SnHgCuLiTe4 (space group I-4, #82) by GGA-PBEsol (remark: doubtful: the gap is so narrow that the bands may be crossed or inverted) -> calculated lowest direct bandgap 0.027 eV